Simulation summary

Calculations on the (100) La$_{3}$SbO$_{7}$ surface (space group Cmcm, No. 63) (outermost layer La, subsurface 3 O) with r²SCAN yield a change in distance of the outermost La atoms from the slab midplane on relaxation of -0.30 Å.
Calculations on the (110) Ta$_{2}$Sr$_{3}$O$_{8}$ surface (space group C2/c, No. 15) (outermost layer SrO$_{2}$, subsurface O) with r²SCAN yield a change in distance of the outermost O atoms from the slab midplane on relaxation of -0.11 Å and a change in distance of the outermost Sr atoms from the slab midplane on relaxation of -0.20 Å.